BaLaAgS3 (space group P21/m) was studied in r²SCAN+D4+SOC, where its electron effective mass m* equals 0.78 m_e.

Within vdW-DF-cx, Ru substituting for Bi in SrBi2O6 (space group P-31m) (1 in 6) is found to have a net spin magnetic moment per cell of 2.992 μ_B and a maximum local spin moment of 1.393 μ_B.

Within BEEF-vdW, a neutral Al vacancy (6-fold site) in Ba4SrGaAl5 (space group P-6m2) (33-atom cell) is found to have a density of states within about 0.4 eV of the Fermi energy of 0.700 states/eV per atom.

tantalum diboride (TaB₂) (space group P3̄m1, #164) was studied in DFT (r2SCAN), where its a-axis length equals 3.088 Å and its lattice parameter c equals 3.313 Å.

Within DFT (LDA), Ni₄Al (space group Imma, #74) is found to have a magnetic moment per atom of 0.1 Bohr magnetons per atom.

Within vdW-DF2, a substitutional zinc impurity at the aluminum site (Zn_Al) in Ti₅Al₂C₃ MAX phase (sublattice concentration 1/8) is found to have a density of states within about 0.4 eV of the Fermi energy of 0.418 states/eV per atom.

Within DFT (PBEsol), the RuCoPbO₆ (112̄0) surface (space group P312, #149) (7.6-Å-thick slab) (remark: doubtful) is found to have a work function of 6.0 eV.

A substitutional hafnium impurity at the zirconium site (Hf_Zr) (site 1 of 2) in Zr₂Ti₃NbN₆ (space group P3m1, #156) (sublattice concentration 1/8) was studied in DFT (LDA), where its density of states within about 0.4 eV of the Fermi energy equals 0.398 states/eV per atom.

Na₅AgAs₂S₈ (space group Pm, #6) was studied in M08-HX, where its median optical excitation energy equals 10.28 eV.

Na₂LiRh₃S₆ (space group R3̄, #148) was studied in DFT (PBEsol), where its volume per atom equals 17 A^3/atom.

CsKCl₂F₂ (space group I4mm, #107) was studied in BEEF-vdW, where its theoretical widest band gap in the vicinity of the Fermi level equals 3.090 eV and its theoretical E_LUMO − E_HOMO equals 3.090 eV.

full-Heusler Sr₂AuBi was studied in DFT (PBEsol), where its volume per atom equals 30 A^3/atom.